DFT results

GGA-PBEsol run on cobalt distannide in I4/mcm, No. 140, (101)-oriented surface, 6.1 Å thick film finished: electron work function = 4.33 eV
MS2 run on PbAlGeH in P3m1 finished: calculated band gap = 0.00 eV
GGA-PBE run on rock-salt magnesium selenide in Fm-3m, No. 225, (001)-oriented surface, 16.3 Å thick film finished: electron affinity χ = 3.35 eV
GGA-PBE run on NaBiH6 in R-3, neutral Bi-on-Na antisite, under -1.5% of biaxial strain in the (0001) plane, 32-atom cell finished: mean outward displacement of first-shell atoms from the defect site = -0.201 Å, maximum change in position of a host atom = 0.246 Å